The (110) face of Pt3Sb (Pm-3m, no. 221) was studied in DFT-r2SCAN (remark: perhaps lowered by a distortion), where its surface energy equals 0.52 J/m^2.
Within the study of adsorption in HSE06+D4 (starting from r²SCAN+rVV10's structures), the (110) face of PdSiSe3 (P4/mnc, no. 128) (slab: large) is found to have a ΔE_ads(CO) at the HSE06-D4 level of -0.48 eV.
Within DFT-HSE06, Ag11V12IF72 (Pm, no. 6) is found to have a calculated VBM–CBM gap of 1.32 eV.
Within r²SCANh, Mg16Hf15RuN32 (P-4m2, no. 115) is found to have a calculated VBM–CBM gap of 1.25 eV.